Calculated properties

Within r2SCAN on rescaled PBEsol geometries, a freestanding 1.13 nm (111) film of Pt in Fm-3m (thickness: 5 atomic layers, top-side adsorbate: ordered O at 7.5 atoms/nm², temperature: 300 K, transport direction: [1-21]) (remark: not checked against measurements) is found to have a ballistic conductance per unit width G/W of 16.8 G₀/nm, a ballistic conductance per unit area of 1.14 ×10¹⁵ S/m², a ballistic conductance per unit area normalised by its bulk value of 0.554, a conductivity relative to bulk at the same constant relaxation time of 0.359 and a ballistic conductance normalized to the clean-film value in the same crystallographic direction of 0.646.
Within r2SCAN, an O atom (bonded to 4 In; 2.42 Å from the defect) at interstitial H (charge -1; as H on metal; nearest metals In at 1.8 Å, In at 2.1 Å, In at 2.4 Å, Zn at 3.0 Å and Zn at 3.1 Å) in a-InZnO (In:Zn = 2:1) (remark: not checked against measurements; a learned potential made the glass; usually not the lowest form at this charge; without the cell's charged background, about 0.2 eV higher per unit of positive charge; with the core hole its sign may differ) is found to have an initial-state ΔBE(O 1s) vs. the O mean in the defect-free film of -0.26 eV and an initial-state O 1s core-level binding energy shift relative to the same atom in the defect-free structure of -0.19 eV.
An O atom (of a hydroxyl; neighbours Zn at 1.93 Å (which has 5 O), In at 2.08 Å (6 O); H at 0.996 Å; 1.0 Å from the defect) at interstitial H (charge +1; as a hydroxyl; nearest metals In at 2.6 Å, In at 2.6 Å, Zn at 2.7 Å, In at 2.8 Å and In at 3.3 Å) in amorphous In-Ga-Zn oxide (In:Ga:Zn = 10:1:1) was studied in LAK ΔSCF on r2SCAN geometries (remark: a learned potential made the glass; without the cell's charged background, about 0.2 eV higher per unit of positive charge), where its ΔEB(O 1s) with respect to the pristine-film O average equals 1.01 eV.
cod adsorbed on Al/Cu-terminated η2-CuAl(001) (axes b < c < a) (cod: 1,5-cyclooctadiene) was studied in rev-vdW-DF2 (remark: this method missed its lab check), where its adsorption energy E_ads (negative = bound) equals -1.38 eV and its formation energy with CH4(g) and H2(g) as reference states equals 6.81 eV.
SiH3N(CH3)2* dissociation to N(CH3)2* and SiH3* on the Si-terminated NbSi2(10-12) surface at a precoverage of 5.2 I nm⁻² (1.53 nm² surface supercell) was studied in harmonic transition-state theory on r2SCAN+rVV10//rev-vdW-DF2 (remark: the same calculation in rev-vdW-DF2 missed its lab check on clean surfaces' barriers; the layer rearranges into a higher form than its reference, and a lower one may exist; may be too fast, as any rise to the separated fragments isn't counted; further bonds break past the saddle), where its log10 of the reactive sticking coefficient at 300 °C, neglecting site blocking by the layer equals -13.9.
Within B3LYP-D4/C-PCM with no outer waters, the uncharged aqueous species [WO2(C2H3O2)(OH)(H2O)2] (distorted octahedral, singlet, ligand bound by 1 carboxyl O; ligand, in any protonation state: acetate) is found to have a maximum harmonic vibrational wavenumber of 3815 1/cm.
The complex formed by arsenic substituting for silicon and sulfur substituting for oxygen in quartz (SiO2) in P3221 (lowest-energy structure taken separately for each charge) was studied in HSE06 (remark: the supercell may bias an open shell's anisotropy; not checked against measurements), where its strain derivative of the formation energy in charge state 0 under tensile biaxial strain in the (001) plane equals -102 meV/%, its rate of change of the formation energy with uniaxial-stress tensile strain along [100], q = 0, lowest value over orientations equals -58 meV/% and its highest slope of formation energy vs. tensile strain among defect orientations, uniaxial stress along [100], charge 0 equals -41 meV/%.
the reaction AlH2(N(CH3)2)* → AlH(N(CH3)2)* + H* on Al/Cu-terminated θ-CuAl2(101) was studied in rev-vdW-DF2 (remark: this method puts whole depositions too far uphill), where its reaction energy with each species adsorbed separately equals 0.01 eV.
Within optB88-vdW//rev-vdW-DF2, NH3* → NH2* + H* on Ir(111) precovered with 9.7 O/nm² (1.03 nm² surface supercell) (remark: the same calculation in rev-vdW-DF2 missed its lab check on clean surfaces' barriers; the barrier may be too high, as the path starts above the reactants' lowest state; the layer rearranges into a higher form than its reference, and a lower one may exist; the search may have missed a lower arrangement of the layer) is found to have an apparent activation barrier, referenced to the gas-phase reactant of 0.75 eV and a ΔETS relative to the clean surface (gas-phase reference for both) of 0.70 eV.
Within r2SCAN ΔSCF on HSE06 geometries, a Si atom (bonded to 3 N at 1.73 to 1.77 Å and 1 Si at 2.63 Å; 1.3 Å from the defect's centre; 3.3 Å into the amorphous Si3N4 from the interface at the N face (000-1) of GaN) at an N vacancy (charge -1; 4.0 Å into the amorphous Si3N4 from the interface at the N face (000-1) of GaN) in a stack of Si3N4 on the polar faces of GaN (remark: atoms' shifts narrowly missed their lab check; one small model of the interface; a bond of the stack has broken; the frozen core made Si's shifts 12% too large in test molecules) is found to have a ΔEB(Si 2p) relative to the same atom in the defect-free system of -0.66 eV.
The complex formed by germanium substituting for aluminum and lithium substituting for aluminum in w-AlN (lowest-energy structure taken separately for each charge) was studied in DD-r2SCAN (remark: the spin is unsure; not checked against measurements), where its relaxation volume ΔV_rel of the +1 charge state, Fermi energy at the valence band edge equals 4.8 Å^3, its relaxation volume of the defect with charge +1, electron chemical potential at the CBM equals 11.8 Å^3, its dE_f/dε_∥ ((001) biaxial strain, tension positive, charge state +1, EF = E_VBM) equals -12 meV/%, its strain derivative of the defect formation energy for uniaxial stress along [100] (tensile strain positive), charge state +1, EF at the VBM, minimum over defect orientations equals -22 meV/% and its strain coefficient of the formation energy (tension positive) for uniaxial loading along [100] with free lateral relaxation, most positive over orientations, charge +1, Fermi level at EV equals 14 meV/%.
gaseous Fe(chd)(CO)3⁺ (cation of: tricarbonyl(1,3-cyclohexadiene)iron) was studied in ωB97M-V//ωB97X-D3(BJ), where its spin multiplicity of the ground state equals 2.
Within r2SCAN+rVV10, the ligand transfer F* + HI → I* + HF, which hands I to a top Ga atom (originally bonded to 5 F) on GaF3(01-12) at its fivefold site (surface unit cell of 2.01 nm²) is found to have a ZPE correction to the adsorption energy before reaction of 0.05 eV.
Within r2SCAN ΔSCF on r2SCAN+rVV10 geometries, a C atom (in C8H11O2Si; bonded to H and 2 C; one of 5 alike) of the adsorbed product of the step Si-H* + SiPh(OMe)3 → Si-SiPh(OMe)2* + MeOH on Si(100)-(2×1):H with H–Si–Si–H dimers (adsorbate coverage of 0.85 per nm²) (remark: not checked against measurements; the product may have lower forms; less sure, as electrons probably drifted into a level that the hole pulls down) is found to have a core-level C 1s binding-energy shift (relative to C bonded to H and 2 C in gaseous SiPh(OMe)3, a mean over 2 such atoms) of -0.84 eV and a final-state (screening) part of the C 1s shift (relative to C bonded to H and 2 C in gaseous SiPh(OMe)3, a mean over 2 such atoms) of -1.19 eV.
Within r2SCAN ΔSCF on r2SCAN+rVV10 geometries, a surface O atom (bonded to 2 Hf, and to S of the adsorbate; 0.2 Å above the adsorbate-free surface's top heavy atom) beside reacted SOCl2 (split into ClOS (on Hf and O) and Cl (on Hf)) on bare monoclinic HfO2(-111) (coverage 0.76 per nm²) (remark: its lab check passed, but had no case like this; other products may be lower) is found to have an O 1s BE (vs. E_vac of the adsorbate-free surface, one-point calibration to experiment) of 538.01 eV, an O 1s binding energy shift relative to the substrate peak of 2.52 eV, a ΔBE_initial(O 1s) vs. substrate peak of 1.98 eV and a core-hole screening contribution to the O 1s BE shift relative to the substrate signal of 0.54 eV.
Within HSE06 on r2SCAN geometries, a Zn atom (bonded to 4 O at 1.92 to 1.99 Å) in a-GaZnO (Ga:Zn = 5:1) (pristine structure from quench run 6) (remark: such values missed their lab check; a learned potential made the glass) is found to have a ⁶⁷Zn quadrupole coupling constant (C_Q) of -15.7 MHz.
Within DD-RSH-CAM, Ca on Al's site in AlSb in F-43m (remark: spin-orbit coupling matters here, and is left out; a charge may not be stable; this method missed its lab check) is found to have a (-/0) CTL above the VBM of 0.23 eV and a (-/0) CTL below the CBM of 1.56 eV.
Within r2SCAN, a Zn atom (bonded to 3 O and 1 H; to 4 O without the defect; 1.71 Å from the defect) at an O vacancy holding one H (charge +1; as H on metal; the missing O was bonded to 1 In and 2 Zn; nearest metals Zn at 1.8 Å, Zn at 1.9 Å, In at 2.4 Å, In at 3.4 Å and Zn at 3.5 Å) in a-InZnO (In:Zn = 1:1) (remark: such values missed their lab check; a learned potential made the glass) is found to have a ⁶⁷Zn quadrupole coupling constant (C_Q) of -16.5 MHz and a quadrupolar asymmetry parameter ηQ of 0.21.
Within r2SCAN, ordered Sn-for-W substitution (1 per 16 W sites) in W in Im-3m (uncharged W15Sn ordered cell, symmetry Pm-3m, pulled along [100] under uniaxial stress) is found to have a transverse strain along [010] at 15% tensile strain of -4.8 %, a transverse strain along [010] at 17.5% tensile strain of -5.7 % and a transverse strain along [010] at 20% tensile strain of -6.8 %.
Within r2SCAN+rVV10, the etch step (*As)2(*AsH)InBr → the surface without it + InBr(g) (InBr leaving; once the site has reacted with 1 HBr) on clean InAs(110) (surface unit cell of 1.57 nm²) (remark: the saddle covers only part of the step) is found to have a length of the shortest of 3 scissile In-As bonds in the transition-state geometry of 2.89 Å, a length of the longest of 3 scissile In-As bonds in the transition-state geometry of 4.06 Å and a lower bound on the imaginary frequency of the transition state of 37 1/cm.
Within PBEsol, O at a vacancy of Au near Au on Al's site in AuAl2 in Fm-3m (remark: not checked against measurements) is found to have a formation energy relative to that of interstitial O next to a vacancy of Al of -1.12 eV.
Within r2SCAN+rVV10 with HSE06 band edges, a potassium interstitial in hexagonal MoTe2 (at the chemical-potential limit giving the lowest formation energy, Δμ(K) = -1.86 eV (elemental reference)) (remark: a lower state may be missing; not converged with the cell's size; not checked against measurements) is found to have a formation energy E_f of the defect with charge +1 for a Fermi level at the top of the valence band of 2.10 eV and a formation energy for EF in the middle of the band gap of 2.70 eV.
the formation of 2 H* from H2* on Mo(110) carrying 2.3 EtCp groups/nm² (1.75 nm² surface supercell) was studied in harmonic transition-state theory on optB88-vdW//rev-vdW-DF2 (remark: the same calculation in rev-vdW-DF2 missed its lab check on clean surfaces' barriers; the saddle has no imaginary mode on a rigid slab; the saddle is mainly another motion than the bond's breaking), where its common logarithm of the rate constant of the back reaction in s⁻¹ per site, at 300 °C and unit coverages equals 2.0 and its log10 of the reactive sticking coefficient at 300 °C, neglecting site blocking by the layer equals -1.6.
Within RPBE-D3//r2SCAN+rVV10, EtOH adsorbed on amorphous Ta2O5 with 4.7 OH per nm² (0.79 intact molecules per nm²) (remark: not checked against measurements; one small patch, and a learned potential made the glass; the surface is metastable, as it has a lower form) is found to have an adsorption energy (negative if bound) of -0.87 eV.
Within HSE06, S at an O vacancy near the interface of SiO2 with the polar faces of 4H-SiC (0.7 Å into the amorphous SiO2 from interface 2, the C face (000-1) of 4H-SiC against SiO2) (remark: one site in one model) is found to have a total spin magnetization in charge state +1 of 1 μ_B, a d(S–C), shortest bond of the S atom, q = +1 of 1.724 Å, an IAO-based partial atomic charge on S at total charge +1 of 0.26 e and a Hirshfeld spin on the main spin-bearing atom, S, q = +1 of 0.48 μ_B.
Within TASK, an O vacancy near the interface of orthorhombic HfO2(100) on amorphous Al2O3 (5.9 Å into the orthorhombic HfO2 from interface 1, at a site bonded to 3 Hf) (remark: one site in one model; the same calculation in HSE06 missed its lab check) is found to have an ε(0/-2) − E_VBM (orthorhombic HfO2) of 4.83 eV.
an antiparallel bilayer of Sb2Te3 midway between AbCaB CbAcB and AbCaB AcBaC stacking (stacking written from the bottom layer up, anion sites capitalized) was studied in rev-vdW-DF2 (remark: not checked against measurements; sensitive to the choice of valence shells), where its energy relative to AbCaB CbAcB stacking equals 35.78 meV per unit cell and its interlayer spacing d (between the facing atomic planes) equals 3.064 Å.
Within rev-vdW-DF2//r2SCAN+rVV10, the reaction O-H* + SiH2Cl2 → O-SiH2Cl* + HCl (first ligand exchange) on chlorinated α-Al2O3(0001) (5.1 nm⁻² terminal Cl, 5.1 nm⁻² bridging OH) (1.37 nm² surface cell) (remark: r2SCAN+rVV10 missed its lab check on barriers) is found to have an intrinsic activation energy (adsorbed state to transition state) of 1.95 eV, a ΔE‡ relative to separated reactants of 1.72 eV, a reverse barrier from an intermediate of 0.38 eV and an overall energy barrier including desorption (largest rise from any state to a subsequent one) of 1.95 eV.
An O atom (bonded to 1 In and 3 Zn; 2.72 Å from the defect) at an O vacancy holding one H (charge -1; as H on metal; the missing O was bonded to 2 In and 2 Zn; nearest metals Zn at 1.8 Å, Zn at 2.0 Å, In at 2.3 Å, In at 2.7 Å and Zn at 3.4 Å) in a-InZnO (In:Zn = 1:5) was studied in LAK on r2SCAN geometries (remark: such values missed their lab check; a learned potential made the glass; it may ionize in a larger cell; metals trap two of the electrons, and in HSE06 such forms are almost never as stable as charge +1), where its ¹⁷O C_Q equals 2.60 MHz.
One Kr atom in amorphous phase of MgSiO3 was studied in PBE0-D3(BJ) on r2SCAN+rVV10 geometries (remark: not checked against measurements; a learned potential made the glass; in some cells a lower path may be missing, or counted from a lower form of the glass, or one of the path's saddles is unconfirmed, so the barrier may be too low), where its energy barrier for permeation from the gas phase to the highest saddle point on the most favourable path through the glass, median across 5 simulation cells equals 4.11 eV and its median diffusion barrier over 5 cells (highest point on the lowest-barrier path through the glass, relative to the lowest-energy site) equals 3.72 eV.
The band of the N-H stretch of weakly hydrogen-bonded NH bonded to two Si (one mode per cell) at the reacting site after the step N-H* + Hf(NMe2)4 → N-Hf(NMe2)3* + HNMe2 on amorphous Si3N4 at surface coverages of 4.3 nm⁻² for NH2 and 4.3 nm⁻² for NH (1.2 nm² supercell) was studied in r2SCAN+rVV10 (remark: such values missed their lab check in r2SCAN+rVV10; one small patch, and a learned potential made the glass; the product may have lower forms; rough for a hydrogen-bonded group), where its fundamental frequency in the Morse oscillator model equals 3435 1/cm.
a free-standing (101) film of 8 cation layers cut from polar orthorhombic (Pca21) Hf0.5Zr0.5O2 (polar axis c, Hf and Zr in alternate planes, with 3 HF taken up on each face per 37 Å² cell) was studied in PBEsol on r2SCAN+rVV10 geometries (remark: not checked against measurements; includes the effect of the field from its faces' net charge; it may have no barrier to the lower form; only metastable), where its surface excess energy per unit area relative to the parent crystal and gaseous HF at 0 K, averaged over both sides equals -0.638 J m⁻² and its formation energy relative to monoclinic P21/c bulk and gas-phase HF at 0 K equals -128.0 meV per cation.